First-principles data

With DFT-r2SCAN, we obtain for sulvanite-type copper niobium selenide a density of 5.48 g/cm³, an energy above competing phases of -94 meV/atom and a cohesive energy of 4.14 eV/atom.